Formula & Case & Theory & Remark & Result \\
\hline
hexafluoroacetylacetone (enol) adsorbed on bare β-Si3N4(0001) & coverage 0.67 per nm², reacted: split into C5HO2F6 (on N and Si) and H (on N), 1 O-H bond opened & r2SCAN+rVV10 & not checked against measurements; the surface is metastable, as it has a lower form; other products may be lower & energy change on reactive adsorption of the gas-phase molecule (negative if exothermic) -8.07 eV \\
single Ni atom adsorbed on clean TaC(100) & - & r2SCAN+rVV10 & this method missed its lab check on metal adatoms & energy change on adsorbing an isolated atom on the surface (negative if bound) -3.404 eV \\
amorphous Al₂O₃ capacitor with Mo(110) electrodes and 6.2 excess O atoms per nm² & O atom (bonded to 4 Al at 1.79 to 2.27 Å; 3.5 Å from the defect's centre; 3.5 Å into the amorphous Al2O3 from the electrode's outer plane) at N on O's site (1.0 Å outside the electrode's outer plane) in a stack & LAK ΔSCF on r2SCAN geometries & atoms' shifts narrowly missed their lab check; one small model of the interface; the stack has a lower, rebuilt form; includes a wider rearrangement of the stack; atoms move off their sites; the oxide's binding energies are probably too high & O 1s XPS peak position in binding energy (EF = 0, calibrated to one measured peak) 532.03 eV \\
α-Al₂O₃(0001), initially bare, with O replaced by 2 Cl at 5.1 per nm² & recoil ejection of AlCl2 from the surface, kick along the outward normal to the group AlCl2 as a whole, which has 2 Al-Cl bonds to the surface and whose Al lies 1.59 Å below the highest atom, 1.37 nm² cell at 0 K & r2SCAN+rVV10 on r2SCAN geometries & not checked against measurements & energy cost of removing a neutral AlCl₂ group with both fragment and surface held rigid 5.61 eV \\